| formula | system | method | remark | result |
|---|---|---|---|---|
| cubic CeO2(111)/trigonal Ge2Sb2Te5(0001) heterojunction | - | r²SCAN+rVV10 with HSE06 band edges | - | hole barrier from the film into the substrate -2.76 eV; electron barrier from the substrate into the film 0.38 eV |
| P6/mmm YGa2(10-11) on P4/nmm LaSF(001) | - | r²SCAN+rVV10 with HSE06 band edges | this method failed a lab check: a barrier's change between two metals on one substrate | n-SBH -0.23 eV; p-SBH 2.59 eV |
| tetragonal Ba2SnO4(001)/monoclinic V2Se9(110) interface | - | r²SCAN+rVV10 | - | work per unit area to separate the interface into two free surfaces 0.31 J/m^2; shortest interfacial contact distance 2.89 angstrom; interface dipole potential -1.45 eV |
| cubic ZrRh3(100)/cubic Mg3NF3(100) interface | - | r²SCAN+rVV10 | - | shortest interfacial contact distance 2.24 angstrom; interface dipole potential 1.97 eV |
| 4H-SiC–Sr0.8Al0.2O1.1 interface | - | r²SCAN with hybrid band edges | a learned potential made the glass; this method failed a lab check: barrier for electrons | conduction band offset (insulator relative to the semiconductor) -0.118 eV |
| Co(0001) on HfSiO4(100) (zircon structure) | - | r²SCAN+rVV10 | - | metal–substrate distance 1.84 angstrom |
| Ge(001)/NiGe(001) heterointerface with B atoms occupying Ge sites | incorporated dose: 1.03x10^14 at/cm2 | hybrid DFT (HSE06) | another sort of site lies lower; the contact is strongly strained; an idealized interface; the same calculation in r2SCAN failed its lab check | impurity energy at the interface relative to the Ge interior -0.46 eV; dopant energy at the interface relative to that in bulk NiGe -0.96 eV; impurity energy in bulk NiGe relative to bulk germanium 0.50 eV |
| TaSi2 on O-terminated diamond(111) | - | DFT (r2SCAN) | - | specific interfacial energy -2.87 J/m^2 |